Computed values

Formula	Space group	Functional	Volume [Å³/atom]
RbMgScO3	Cmcm	r²SCAN	14.1
KNaCoO3	C2/c	r²SCAN+U	13.3
V3Cr3As2	R32	r²SCAN	12.4
C7H14N4OS	P-1	r²SCAN+rVV10	9.0
Cu5ZnAl2	P4/mmm	r²SCAN	12.4
Ba8BiSb3Br4	R-3m	r²SCAN+rVV10	41.8
Ba3Zr2Se7	I4/mmm	r²SCAN+rVV10	30.1
Na2Cr2SbS6	C2/m	r²SCAN	20.6
Sc4MgC2Sb	P-6m2	r²SCAN	18.8
C12H9FOS2	P2_1	r²SCAN+rVV10	10.7
KLi4Cu3Cl12	Im-3	r²SCAN	20.2
ZrMoB2	Amm2	r²SCAN	11.7
L21 Co2MnAl	-	r²SCAN	11.3
FrNbSe3	P6_3mc	r²SCAN+rVV10	31.2
Sc3CuZn2	P4/mmm	r²SCAN	18.0
Ag2InSn	Amm2	r²SCAN	21.6
FrZnNiF6	Imma	r²SCAN+U	15.1
HoAsSe	Pnma	r²SCAN	22.0
Au2Zn2Sb	I4/mmm	r²SCAN	18.8
Sr5Bi2O2	P4/mmm	r²SCAN+rVV10	28.5
La6GeAs2Se3	C2/m	r²SCAN+rVV10	29.1
Ni5InSe8	F-43m	r²SCAN	19.7
Y4Sb2PS	P2/m	r²SCAN+rVV10	25.5
Ba3Sr2Ca2	C2/m	r²SCAN	56.3